Calculated properties

As2 In6 P3 Sb1 (P31m)
functional: r2SCAN
lattice constant a: 7.426 Å
lattice constant c: 7.060 Å

Bi1 Sb3 Se1 Te5 (Cm)
functional: PBE+D3(BJ)
lattice constant a: 19.99 Å
lattice constant b: 4.256 Å
lattice constant c: 7.370 Å
density: 6.892 g/cm³
mean distance to the nearest neighbour: 3.011 Å
β of the conventional cell: 97.16 °

Si (C2/m)
functional: r2SCAN
lattice constant a: 13.83 Å
lattice constant b: 3.846 Å
lattice constant c: 6.332 Å
density: 2.231 g/cm³
mean distance to the nearest neighbour: 2.338 Å
β of the conventional cell: 96.79 °
experimental value: Si (phase not stated): density = 2.33 g/cm³ (p+ diffused layer)

B6 Ce1 (Pm-3m)
functional: PBE
lattice constant a: 4.116 Å
experimental value: a = 4.14 Å (CaB6 type (D21))

As1 Cu3 S4 (Pmn2_1), phosphorus incorporated on the arsenic sublattice (P_As), substituted fraction x = 1/4
functional: PBE
lattice constant a: 7.442 Å
lattice constant b: 6.467 Å
lattice constant c: 6.177 Å
mean distance from the doped site to its 4 nearest neighbours: 2.127 Å
change in volume per atom: -1.399 %

Sc3Ga2AlN6 (Cm), C substituting for N (site 4 of 6), 1 in 18
functional: PBE
lattice constant a: 11.50 Å
lattice constant b: 3.405 Å
lattice constant c: 7.785 Å
mean distance from the doped site to its 4 nearest neighbours: 2.146 Å
change in volume per atom: -1.003 %

GaAl3N4 (P3m1), C substituting for N (site 1 of 4), 1 in 16
functional: LDA
lattice constant a: 3.111 Å
lattice constant c: 10.10 Å
mean distance from the doped site to its 4 nearest neighbours: 1.940 Å
change in volume per atom: 1.117 %

Fe2 K1 S3 (Cmcm), chlorine incorporated on the sulfur sublattice (Cl_S) (4-fold site), substituted fraction x = 1/12
functional: PBEsol
remark: doubtful
lattice constant a: 8.864 Å
lattice constant b: 10.89 Å
lattice constant c: 5.113 Å
mean distance from the doped site to its 4 nearest neighbours: 2.405 Å
change in volume per atom: 6.415 %

HfRh3 (Pm-3m), Zr substituting for Hf, 1 in 8
functional: r2SCAN
lattice constant a: 3.916 Å
mean distance from the doped site to its 12 nearest neighbours: 2.780 Å
change in volume per atom: 0.188 %

PbF2 (Immm), O substituting for F, under +1.6% of biaxial strain in the (110) plane, 6.25% O
functional: PBEsol
lattice constant a: 4.050 Å
lattice constant b: 4.234 Å
lattice constant c: 5.987 Å
mean distance from the doped site to its 4 nearest neighbours: 2.468 Å
change in volume per atom: -1.003 %

ordered Cd0.5Zn0.5O (R3m), nitrogen incorporated on the oxygen sublattice (N_O) (next to 3 Cd and 1 Zn), substituted fraction x = 1/14
functional: PBE
lattice constant a: 3.420 Å
lattice constant c: 17.31 Å
mean distance from the doped site to its 4 nearest neighbours: 2.120 Å
change in volume per atom: 0.045 %

chalcopyrite AgGaTe2, mercury incorporated on the gallium sublattice (Hg_Ga), doped with 12.5% mercury
functional: r2SCAN
lattice constant a: 6.328 Å
lattice constant c: 12.36 Å
mean distance from the doped site to its 4 nearest neighbours: 2.812 Å
change in volume per atom: 0.958 %

ordered ZnS0.6Se0.4 (I-4m2), aluminum incorporated on the zinc sublattice (Al_Zn) (next to 4 S), substituted fraction x = 1/25
functional: r2SCAN
lattice constant a: 3.904 Å
lattice constant c: 27.56 Å
mean distance from the doped site to its 4 nearest neighbours: 2.292 Å
change in volume per atom: 1.022 %

Bi1 Ga1 Mg4 (R-3m), zinc incorporated on the magnesium sublattice (Zn_Mg) (10-fold site), substituted fraction x = 1/16
functional: PBEsol
lattice constant a: 4.620 Å
lattice constant c: 23.83 Å
mean distance from the doped site to its 10 nearest neighbours: 3.049 Å
change in volume per atom: -1.178 %

Al1 As1 Ga2 P2 (P3m1)
functional: r2SCAN
lattice constant a: 3.909 Å
lattice constant c: 9.569 Å

zinc-blende GaSb (F-43m)
functional: LDA
lattice constant a: 6.056 Å
density: 5.726 g/cm³
mean distance to the nearest neighbour: 2.622 Å
shortest distance between two atoms: 2.622 Å
experimental value: a = 6.1 Å (zincblende, 298 K), density = 5.61 g/cm³ (300 K)

Ba3 Ga1 N3, film, in (0001) orientation,, ~8 Å thick, indexed on the ordered crystal's axes
functional: PBEsol
lattice constant a: 7.939 Å
mean distance to the nearest neighbour: 2.233 Å
height between the outermost atoms: 5.732 Å

Cd4 S1 Se1 Te2 (R3m), arsenic incorporated on the tellurium sublattice (As_Te) (site 2 of 2), substituted fraction x = 1/8
functional: PBE
lattice constant a: 4.443 Å
lattice constant c: 44.08 Å
mean distance from the doped site to its 4 nearest neighbours: 2.611 Å
change in volume per atom: -1.715 %

Al1 La1 Ni4 (P-6m2), indium incorporated on the aluminum sublattice (In_Al), substituted fraction x = 1/6
functional: PBEsol
lattice constant a: 5.137 Å
lattice constant c: 3.852 Å
mean distance from the doped site to its 6 nearest neighbours: 2.531 Å
change in volume per atom: 1.474 %

Au1 In1 Se1 Te1 (R3m)
functional: PBE
lattice constant a: 4.535 Å
lattice constant c: 21.82 Å

LiInO2 (I41/amd)
functional: PBE
lattice constant a: 4.364 Å
lattice constant c: 9.496 Å
density: 5.646 g/cm³
mean distance to the nearest neighbour: 2.189 Å
shortest distance between two atoms: 2.189 Å
experimental value: a = 4.316, c = 9.347 Å (tetragonal, α-LiFeO2 type, X-ray diffraction)

HgZnS2 (P3m1), Ga substituting for Hg (site 3 of 3), 1 in 9
functional: PBEsol
lattice constant a: 3.928 Å
lattice constant c: 19.79 Å
change in volume per atom: -0.837 %

Cr2 O4 Si1 (Fdd2), germanium incorporated on the silicon sublattice (Ge_Si), substituted fraction x = 1/4
functional: PBE
lattice constant a: 5.798 Å
lattice constant b: 11.07 Å
lattice constant c: 10.04 Å
mean distance from the doped site to its 4 nearest neighbours: 1.773 Å
change in volume per atom: 1.911 %

C1 Ge1 Si2 (Pmm2)
functional: PBEsol
lattice constant a: 3.368 Å
lattice constant b: 3.566 Å
lattice constant c: 5.115 Å